DFT results

DFT-PBEsol predicts that CeRu2As2 (space group I4/mmm) (biaxial ε∥ = +1%, (001) plane) has a spin polarisation near the Fermi level of 51.59 %, a largest spin moment on one atom of 0.349 μB, an energy relative to the unstrained cell of 2.985 meV/atom and a mean in-plane stress, positive in tension of 2.825 GPa.